First-principles data

Crystal  Symmetry  Theory  Result
Mg3Rh3PtBi  R-3m  DFT (r2SCAN)  atomic volume 16 Å³/atom
K2HgO2  I4/mmm  DFT (PBE)  crystal density 4.59 g/cm3; energy relative to the most stable decomposition products -250 meV atom⁻¹; cohesive energy per atom 2.72 eV per atom
CuMnLi3P2  P4/nmm, No. 129  DFT (r2SCAN)  maximum local magnetic moment 3.79 Bohr magnetons; Js 0.00 T; E(lowest non-FM order) − E(FM) -496 meV per magnetic atom
BiKF4  I41/amd, No. 141  DFT (PBE)  formation energy -2.6 eV per atom
K2Ba2OTe2  I4/mmm  DFT (r2SCAN)  formation energy -1.9 eV per atom
Ho5CaIO12  P1, No. 1  DFT (PBE)  formation energy -2.8 eV per atom
Al2BeC2  P63/mmc, No. 194  DFT (PBE)  bulk modulus B0 168 GPa
Cs2PaO2F5  C2/c, No. 15  r2SCAN+rVV10  crystal density 5.63 g/cm3; energy relative to the most stable decomposition products 56 meV atom⁻¹; cohesive energy per atom 5.11 eV per atom
B2AsP  I-42d, No. 122  hybrid DFT (HSE06)  atomic volume 13 Å³/atom
BaLaMoO4  I4mm  DFT (r2SCAN)  calculated VBM–CBM gap 0.4 eV
YCa3H9  Pm-3m, No. 221  DFT (PBE)  atomic volume 12 Å³/atom
NbTi2B6  P6/mmm, No. 191  DFT (PBE)  atomic volume 9 Å³/atom
BeNi3Ca2  R-3m, No. 166  DFT (r2SCAN)  net spin moment 0.0 μB per atom
CdSb2O6  P-31m, No. 162  DFT (r2SCAN)  formation energy -1.5 eV per atom
AuRhC2N2  Cmmm, No. 65  DFT (r2SCAN)  crystal density 7.20 g/cm3; energy relative to the most stable decomposition products 538 meV atom⁻¹; cohesive energy per atom 5.08 eV per atom; D(EF) 0.28 per eV per atom
CoK2S2  Ibam, No. 72  r2SCAN+rVV10  crystal density 2.67 g/cm3; energy relative to the most stable decomposition products -35 meV atom⁻¹; cohesive energy per atom 3.65 eV per atom